Simulation summary

HSEsol+SOC gives HgS(001) (space group P42/mnm) (thickness t = 12.5 Å) (remark: doubtful: it includes the strain energy of another functional's geometry) a surface energy γ of 0.3 J m⁻².